DFT results

crystal	system	theory	remark	1σ spread of the O K-edge absorption centroid over 32 sites [eV]	O K-edge XANES centroid over 528–548 eV, mean of the 6 sites coordinated to 2 Ga and 1 Zn, with 1 eV broadening and energies calibrated to the measured ZnO peak [eV]	O K-edge XANES centroid over 528–548 eV, mean of the 3 sites coordinated to 1 Ga and 2 Zn, with 1 eV broadening and energies calibrated to the measured ZnO peak [eV]	centroid of the O K-edge X-ray absorption spectrum between 528 and 548 eV, broadened by 1 eV, aligned to the experimental peak of ZnO and averaged over the 3 sites where O is coordinated by 2 In, 1 Ga and 1 Zn [eV]	O K-edge XANES centroid over 528–548 eV, mean of the 3 sites coordinated to 3 In and 1 Ga, with 1 eV broadening and energies calibrated to the measured ZnO peak [eV]	centroid of the O K-edge X-ray absorption spectrum between 528 and 548 eV, broadened by 1 eV, aligned to the experimental peak of ZnO and averaged over the 3 sites where O is coordinated by 1 In, 1 Ga and 1 Zn [eV]
a-InGaZnO4 (cooling rate 3 K/ps)	random O atom, no defects introduced	r2SCAN with a full core hole	such values missed their lab check; a learned potential made the glass	0.29	538.73	538.79	538.39	538.38	538.61